DFT results

## Ag4BrF3 (Cmmm)
r2SCAN results
volume: 16.8 Å³/atom

## Y2PdPt (Pmc21, orthorhombic)
r2SCAN results
volume: 22.1 Å³/atom

## Ti4ZnC2 (Cmcm, orthorhombic)
r2SCAN results
volume: 12.9 Å³/atom

## La2NbO5 (Pnma, orthorhombic)
r2SCAN results
volume: 16.0 Å³/atom

## TaNbPdPt (P4mm, tetragonal)
r2SCAN results
volume: 16.6 Å³/atom

## Ca3Cu2Zn2As4 (P-3m1)
r2SCAN results
volume: 20.3 Å³/atom

## Cs2Cu3PuCl12 (C2/m, monoclinic)
r²SCAN+U+rVV10 results
volume: 29.0 Å³/atom

## LiNb2B6 (P6/mmm, hexagonal)
r2SCAN results
volume: 8.9 Å³/atom

## LaCo3Sn2 (P63/mmc, hexagonal)
r2SCAN results
volume: 19.6 Å³/atom

## Hf4RhAg (P4/mmm, tetragonal)
r2SCAN results
volume: 19.6 Å³/atom

## AgPuF6 (R-3)
r2SCAN results
volume: 18.4 Å³/atom

## Na3UO4 (I4/mmm)
r²SCAN+U results
volume: 13.2 Å³/atom

## CsCd4Sb3 (P4/mmm, tetragonal)
r²SCAN+rVV10 results
volume: 31.7 Å³/atom

## Ra3Y2O5Cl2 (I4/mmm, tetragonal)
r2SCAN results
volume: 21.2 Å³/atom

## La4CuAl3 (P4/mmm, tetragonal)
r2SCAN results
volume: 26.8 Å³/atom

## K6Br2Cl3F (C2/m, monoclinic)
r²SCAN+rVV10 results
volume: 30.0 Å³/atom

## Ba2Mg12Si7 (P-3, trigonal)
r2SCAN results
volume: 22.1 Å³/atom

## LaIrSiN (P4/nmm, tetragonal)
r2SCAN results
volume: 16.6 Å³/atom

## Ni2BiTe (Pbcm, orthorhombic)
r2SCAN results
volume: 18.7 Å³/atom

## ScPd2Zn2 (C2/m, monoclinic)
r2SCAN results
volume: 15.8 Å³/atom

## Cs2RbAs2 (C2/c)
r²SCAN+rVV10 results
volume: 39.8 Å³/atom

## BaCoN3 (Cmcm, orthorhombic)
r2SCAN results
volume: 14.9 Å³/atom

## Sr2Ir3CuGa4 (P-4m2)
r2SCAN results
volume: 19.0 Å³/atom

## Mg3FeAl12Si4O24(BO3)4 (Pm)
r²SCAN+U results
volume: 10.9 Å³/atom

## Cu2Au7Al2 (C2/m)
r2SCAN results
volume: 16.9 Å³/atom

## SrPt3Cu2 (P6/mmm, hexagonal)
r2SCAN results
volume: 17.4 Å³/atom

## HfNi6Sb (P4/mmm, tetragonal)
r2SCAN results
volume: 12.6 Å³/atom

## Na2GdOsO6 (C2/m)
r2SCAN results
volume: 12.9 Å³/atom

## Fe2Co3Ge (P-3m1, trigonal)
r2SCAN results
volume: 11.6 Å³/atom

## PbTa3S6 (P63/mcm, hexagonal)
r2SCAN results
volume: 21.8 Å³/atom

## Fe2AlO2(BO3) (Pbam, orthorhombic)
r²SCAN+U results
volume: 9.5 Å³/atom

## Mn2GeTe4 (Pnma, orthorhombic)
r²SCAN+rVV10 results
volume: 28.7 Å³/atom